Calculated properties

According to GFN1-xTB (tight binding), trigonal In$_{4}$PAs$_{3}$ [P3m1] has an elastic modulus C$_{44}$ of 12.53 GPa, a ν$_{VRH}$ of 0.365, an empirically estimated Vickers hardness of 2.527 GPa, a speed of sound (longitudinal, polycrystalline) of 3.829 km s⁻¹, a polycrystalline transverse sound velocity of 1.766 km s⁻¹ and a Θ$_{D}$ (elastic) of 195.8 K.

According to r2SCAN, monoclinic Sc$_{3}$AlN$_{4}$ [C2/m] has a compression modulus of 220 GPa.

At the AM05 level, SnGeAs2 [I-42d] shows an E$_{form}$ of 0.14 eV per atom.

According to PBE, cubic GaAl$_{3}$N$_{4}$ [P$\bar{4}$3m] has a unit-cell parameter a of 4.437 Å, a D$_{calc}$ of 3.929 g cm⁻³, a mean nearest-neighbour (NN) spacing of 1.914 Å, a minimum distance from N to its nearest neighbors of 1.906 Å and a longest center-to-vertex distance in the N coordination polyhedron of 1.968 Å.

At the GFN1-xTB (tight binding) level, orthorhombic WMo$_{3}$S$_{8}$ [Pmm2] (+2% isotropic strain within the (010) plane) (remark: doubtful: it relaxed to a cell whose proportions differ from the given one's by over 8%) shows an electron band mass of 0.78 m_0.

At the SevenNet-0 (machine-learned potential) level, triclinic GeSSe [P1] (remark: doubtful: it relaxed to a cell whose proportions differ from the given one's by over 8%) shows an E$_{form}$ of -0.30 eV per atom.

At the AM05 level, cubic perovskite strontium titanate (under uniaxial strain of -0.5% in the [001] direction) shows a ΔE vs. the undeformed cell of 0.276 meV/atom and a stress along the uniaxial loading direction (positive for tension) of -1.515 GPa.

At the LDA level, monoclinic TiSi$_{2}$O$_{6}$ [C2] shows an atomic volume of 12.7 A^3/atom.